Calculated properties

According to BEEF-vdW, a Hf_Zr center (site 5 of 7) in monoclinic Zr7TaC4N4 [Pm] (14.3% Hf) has a density of states within about 0.4 eV of the Fermi level of 0.317 states/eV per atom.
At the r2SCAN+D3(BJ) level, a V_Te (q = 0) center (next to 2 Hf and 1 Ta) in monoclinic Hf2TaSe3Te3 [Cm] (27-atom cell) shows a density of states within about 0.4 eV of the Fermi level of 0.445 states/eV per atom.
At the hybrid DFT (HSE06) level, cubic AgAl7 [Fm-3m] shows a density of states within about 0.4 eV of the Fermi level of 0.310 states/eV per atom.
At the hybrid DFT (HSE06) level, a neutral Ti-on-Ta antisite (site 1 of 2) in Ta2TiC3 [P-3m1] (48-atom cell) shows a density of states within about 0.4 eV of the Fermi level of 0.254 states/eV per atom.
According to HSE12s, tetragonal VMo4Si10 [I4/mmm] has a density of states within about 0.4 eV of the Fermi level of 0.159 states/eV per atom.
At the DFT (r2SCAN) level, rhombohedral Y4SeS2 [R-3m] shows a density of states within about 0.4 eV of the Fermi level of 0.534 states/eV per atom.
According to HISS, an Au_Pt center in trigonal Pt2In3 [P-3m1] (1 in 18) has a density of states within about 0.4 eV of the Fermi level of 0.174 states/eV per atom.
According to DFT (r2SCAN), a Ni_Si (q = 0) center (next to 3 Co and 1 Ni) in rhombohedral Hf2CoNiSi2 [R3m] (24-atom cell) has a density of states within about 0.4 eV of the Fermi level of 0.568 states/eV per atom, a spin polarisation near the Fermi level of -13.74 %, a net spin moment of the cell of 2.545 μB and a largest spin moment on one atom of 0.875 μB.